{"compound": "Ga3AlB2P6", "space_group": "Pm", "method": "PW91", "remark": "doubtful: it includes the strain energy of another functional's geometry", "energy of mixing from Ga2BP3 and Al2BP3 in the Pm structure [meV/atom]": 2.490}